Calculated properties

compound & symmetry & method & calculated Eg [eV] \\
\hline
BaSrZnB2O6 & Cm & HISS & 6.67 \\
SnZnNa2SeTe3 & Cm, #8 & HISS & 1.28 \\